Calculated properties

Calculations on the H-transfer step from adsorbed MoHI3 to the Mo(110) surface, MoHI3* → MoI3* + H* with harmonic transition-state theory on rev-vdW-DF2 (remark: this method missed its lab check on barriers) yield a log10 of the forward rate constant in s⁻¹ (200 °C) of 10.3, a log10 of the forward rate constant in s⁻¹ (300 °C) of 10.8 and a log10 of the forward rate constant in s⁻¹ (400 °C) of 11.2.
With harmonic transition-state theory on RPBE//rev-vdW-DF2, we obtain for the reaction between adsorbed cyclo[C(C(C)(CH3))CHCC(C)CHCH] and adsorbed O that yields adsorbed cyclo[C(C(C)(CH2))CHCC(C)CHCH] and OH on Ru(10-11) a log10 of the forward rate constant in s⁻¹ (200 °C, per site at unit coverages) of -4.9, a log10 of the forward rate constant in s⁻¹ (300 °C, per site at unit coverages) of -1.8, a log10 of the forward rate constant in s⁻¹ (400 °C, per site at unit coverages) of 0.4 and a log10 of the backward rate constant in s⁻¹ (300 °C, per site at unit coverages) of 6.0.
With harmonic transition-state theory on rev-vdW-DF2, we obtain for the reaction CH3C(CH2)OH* → CH3C(CH)OH* + H* on Rh(111) (remark: this method missed its lab check on barriers) a log10 of the forward rate constant in s⁻¹ (200 °C) of 10.2, a log10 of the forward rate constant in s⁻¹ (300 °C) of 10.8, a log10 of the forward rate constant in s⁻¹ (400 °C) of 11.1, a log10 of the backward rate constant in s⁻¹ (300 °C, per site at unit coverages) of 8.1 and a log10 of the reaction probability per collision from the gas (300 °C) of 0.0.
Calculations on the reaction cod* + O* → cyclo[CCH2CH2CHCHCH2CH2CH]* + OH* on Ir(211) (cod: 1,5-cyclooctadiene) with harmonic transition-state theory on optB88-vdW//rev-vdW-DF2 (remark: the same calculation in rev-vdW-DF2 missed its lab check on barriers) yield a log10 of the forward rate constant in s⁻¹ (200 °C, per site at unit coverages) of -2.7, a log10 of the forward rate constant in s⁻¹ (300 °C, per site at unit coverages) of 0.1, a log10 of the forward rate constant in s⁻¹ (400 °C, per site at unit coverages) of 2.1 and a log10 of the backward rate constant in s⁻¹ (300 °C, per site at unit coverages) of -0.3.
With harmonic transition-state theory on optB88-vdW//rev-vdW-DF2, we obtain for the reaction CH3CH(CH3)CH(CH3)CH3* → CH3CH(CH3)C(CH3)CH3* + H* on Al-terminated RuAl(100) (remark: the same calculation in rev-vdW-DF2 missed its lab check on barriers) a log10 of the forward rate constant in s⁻¹ (200 °C) of -6.1, a log10 of the forward rate constant in s⁻¹ (300 °C) of -3.0, a log10 of the forward rate constant in s⁻¹ (400 °C) of -0.9, a log10 of the backward rate constant in s⁻¹ (300 °C, per site at unit coverages) of -0.6 and a log10 of the reaction probability per collision from the gas (300 °C) of -13.7.
With harmonic transition-state theory on r²SCAN+rVV10//rev-vdW-DF2, we obtain for the reaction CH2C(CH2)NC(CH3)NC(CH2)CH2(a) → CH2C(CH)NC(CH3)NC(CH2)CH2(a) + H(a) on δ-Ni2Si(100), Ni termination, b < a < c axis convention (remark: the same calculation in rev-vdW-DF2 missed its lab check on barriers) a log10 of the forward rate constant in s⁻¹ (200 °C) of 5.5, a log10 of the forward rate constant in s⁻¹ (300 °C) of 6.8, a log10 of the forward rate constant in s⁻¹ (400 °C) of 7.7 and a log10 of the backward rate constant in s⁻¹ (300 °C, per site at unit coverages) of 10.2.
Calculations on SiBr2CH3* → CH3* + SiBr2* on TiSi2(021) (C49, Si-term., a < c < b) with harmonic transition-state theory on rev-vdW-DF2 (remark: this method missed its lab check on barriers; a lower path, on which other bonds change too, may exist) yield a log10 of the forward rate constant in s⁻¹ (200 °C) of -3.1, a log10 of the forward rate constant in s⁻¹ (300 °C) of -0.4, a log10 of the forward rate constant in s⁻¹ (400 °C) of 1.6 and a log10 of the backward rate constant in s⁻¹ (300 °C, per site at unit coverages) of -2.8.